First-principles data

Within PBE, Hf_{Ti}× in Hf₂N₃Ti (C2/m) (supercell of 36 atoms) is found to have a mean outward shift of the defect site's first shell of neighbours of 0.014 Å and a largest shift of a host atom of 0.076 Å.